Simulation summary

Task: estimate the r²SCAN+rVV10 result for a cluster of 6 Sb atoms on the bare ZrN(100) surface (lowest form found, unreacted with the surface) (remark: this method missed its lab check; the flat form isn't level).
Answer: average adatom–adatom binding energy per atom of the cluster, isolated-adatom reference (positive = attractive) -0.14 eV, per-atom atomisation energy of the adsorbed cluster into gas-phase atoms, leaving the clean slab 3.34 eV, energy to split into supported clusters of 4 and 2 atoms -0.05 eV and energy to split into supported clusters of 3 and 3 atoms 0.40 eV